According to r2SCAN+SOC, Ag<sub>5</sub>BiTe<sub>6</sub> (C2/m) has an electronic density of states near the Fermi level (within about 0.4 eV) of 0.509 states/eV per atom.